{"compound": "orthorhombic Ga2ScYLa", "space_group": "F222", "method": "r2SCAN meta-GGA", "volume [Å³/atom]": 26}
{"compound": "orthorhombic GaFe12Ge3", "space_group": "Imm2", "method": "DFT (PBEsol)", "volume [Å³/atom]": 12}